Simulation summary

Q: What does transition-state theory on optB88-vdW//r2SCAN+rVV10 (no better than guessing on published processes) give for the initial uptake of tricarbonyl(trimethylenemethane)ruthenium after the inhibitor (dimethylamino)trimethylsilane (100 Pa; a full layer wherever it stays) on Cu2O(100) with 5.6 bridging OH per nm² (a model of copper's native oxide) versus amorphous SiO2 with 4.1 OH per nm² (precursor at 10 Pa) (remark: r2SCAN+rVV10 missed its lab check on sticking probabilities; first steps on ideal surfaces, not a film's selectivity; one patch of a glass that a learned potential made; the limits are for a further step that takes 1 s or no time; the reference surface relaxed to a lower form; the slab has a lower form; this approach missed its lab check on selectivity; uptake on SiO2 is rough; uptake on oxidised Cu may be too low)?
A: The lower limit of the base-10 logarithm of the rate of uptake on oxidised Cu relative to that on SiO$_{2}$ at 150 °C is -15.2, the lower limit of the base-10 logarithm of the rate of uptake on oxidised Cu relative to that on SiO$_{2}$ at 250 °C is -12.2, the upper limit of lg(R_Cu,ox/R_SiO$_{2}$) at T = 150 °C is -10.7 and the upper limit of lg(R_Cu,ox/R_SiO$_{2}$) at T = 250 °C is -7.5.